First-principles data

indium copper oxide (InCuO) in P2/c, +4.5% uniaxial strain along [100], other dimensions held by PBEsol → DOS near EF (about ±0.4 eV) 0.252 states/eV per atom, total energy per atom referenced to zero strain 4.800 meV/atom
TiB12C2 in R-3m by PBEsol → DOS near EF (about ±0.4 eV) 0.254 states/eV per atom
alpha-Ta5Si3 in I4/mcm, +1% biaxial strain in the (110) plane, other dimensions held by PBE → DOS near EF (about ±0.4 eV) 0.373 states/eV per atom
ZrV2H4 in I41/a by MS2 → DOS near EF (about ±0.4 eV) 0.466 states/eV per atom
tantalum diboride in P6_3/mmc by r2SCAN → DOS near EF (about ±0.4 eV) 0.086 states/eV per atom
S3 Se1 Sn4 Te4 in P3m1, +3.6% shear strain between [11-20] and [1-100] by revPBE+D3(BJ) (remark: doubtful: the average over energy may be far from the value at the Fermi level itself, and can even change the other way) → DOS near EF (about ±0.4 eV) 0.395 states/eV per atom
IrMnS4 in P21/c by SCAN (remark: doubtful) → DOS near EF (about ±0.4 eV) 0.110 states/eV per atom
gold copper tin antimonide (Au3Cu3Sn5Sb) in P3m1 by LDA → DOS near EF (about ±0.4 eV) 0.367 states/eV per atom
tungsten chromium nitride (W2Cr5N7) in P-6m2 by LDA → DOS near EF (about ±0.4 eV) 0.760 states/eV per atom
HfVN2 in Pmmn, Pmm2 order with 50% unlike pairs by PBE → DOS near EF (about ±0.4 eV) 0.487 states/eV per atom, relative energy E_rel (reference: P-6m2 ordering) -80.53 meV/atom
Nb4S6SeTe in P3m1 by GFN1-xTB (tight binding) → DOS near EF (about ±0.4 eV) 1.036 states/eV per atom
AlB5N3P3 in Amm2 by LDA → DOS near EF (about ±0.4 eV) 0.294 states/eV per atom
molybdenum tantalum vanadium oxide (MoTa2VO8) in Cm, +1% biaxial strain in the (001) plane by PBE → DOS near EF (about ±0.4 eV) 0.311 states/eV per atom, spin polarization near EF -17.26 %, maximum local spin moment 1.459 μ_B, total energy per atom referenced to zero strain 2.047 meV/atom, avg. in-plane stress (+ = tension) 1.657 GPa
Pd4 Se5 Sn1 Te5 in P3m1 by LDA → DOS near EF (about ±0.4 eV) 0.488 states/eV per atom
indium antimonide in Pa-3 by PBE+D3(BJ) → DOS near EF (about ±0.4 eV) 0.176 states/eV per atom
hafnium zirconium titanium silicide (HfZrTi2Si8) in Amm2, -1% biaxial strain in the (001) plane by AM05 → DOS near EF (about ±0.4 eV) 0.265 states/eV per atom
tungsten molybdenum nitride (W2MoN3) in R3, -0.8% biaxial strain in the (0001) plane by PBEsol → DOS near EF (about ±0.4 eV) 0.650 states/eV per atom, total energy per atom referenced to zero strain 2.249 meV/atom, avg. in-plane stress (+ = tension) -3.293 GPa
niobium tungsten molybdenum selenide (NbWMo2Se8) in Pmm2 by GFN1-xTB (tight binding) → DOS near EF (about ±0.4 eV) 0.304 states/eV per atom
Mo2Cu intermetallic in P-3m1 by PW91 → DOS near EF (about ±0.4 eV) 0.938 states/eV per atom
C1 Hf2 N2 Zr1 in C2, +2.4% biaxial strain in the (001) plane by r2SCAN+rVV10 → DOS near EF (about ±0.4 eV) 0.266 states/eV per atom
sodium iron manganese oxide (NaFeMnO4) in Imma, +1.5% uniaxial strain along [001], other dimensions held by PBE → DOS near EF (about ±0.4 eV) 0.351 states/eV per atom, spin polarization near EF -10.33 %, maximum local spin moment 3.834 μ_B, total energy per atom referenced to zero strain 1.095 meV/atom, uniaxial stress (tension positive) 2.364 GPa
tungsten tin selenide (WSnSe4) in Pmn2_1 by r2SCAN → DOS near EF (about ±0.4 eV) 0.363 states/eV per atom
hafnium vanadium niobium nitride (HfV3Nb2N6) in P3m1 by PBEsol → DOS near EF (about ±0.4 eV) 0.634 states/eV per atom
Au9InSn2 intermetallic in P2, +2.4% biaxial strain in the (001) plane by r2SCAN → DOS near EF (about ±0.4 eV) 0.313 states/eV per atom, avg. in-plane stress (+ = tension) 1.310 GPa
NbMo2ReS8 in P-6m2, -2.25% biaxial strain in the (0001) plane by LDA → DOS near EF (about ±0.4 eV) 0.411 states/eV per atom, maximum local spin moment 0.000 μ_B
C7 Ge1 Pb8 in P3m1, at 6 GPa by PBE → DOS near EF (about ±0.4 eV) 0.190 states/eV per atom
cadmium tin zinc oxide (CdSnZnO3) in P4mm, on the lattice of MgSnZnO3 by r2SCAN (remark: doubtful) → DOS near EF (about ±0.4 eV) 0.101 states/eV per atom
lithium indium carbide (LiInC12) in P6/mmm by GFN1-xTB (tight binding) → DOS near EF (about ±0.4 eV) 0.184 states/eV per atom
zirconium titanium niobium nitride (Zr4Ti2NbN7) in R-3m, -1% biaxial strain in the (0001) plane by PBE → DOS near EF (about ±0.4 eV) 0.388 states/eV per atom, total energy per atom referenced to zero strain 3.018 meV/atom, avg. in-plane stress (+ = tension) -4.429 GPa
titanium carbide (Ti8C5) in R-3m, +1% biaxial strain in the (0001) plane by r2SCAN → DOS near EF (about ±0.4 eV) 0.467 states/eV per atom, total energy per atom referenced to zero strain 3.303 meV/atom, avg. in-plane stress (+ = tension) 4.212 GPa
MgFeCr4O8 in Imm2, +0.75% uniaxial strain along [100] by PBE (remark: doubtful) → DOS near EF (about ±0.4 eV) 0.212 states/eV per atom, spin polarization near EF -99.15 %
W3Mo5N8 in P-6m2, -2.25% biaxial strain in the (0001) plane by PBEsol → DOS near EF (about ±0.4 eV) 0.387 states/eV per atom, total energy per atom referenced to zero strain 26.06 meV/atom, avg. in-plane stress (+ = tension) -19.06 GPa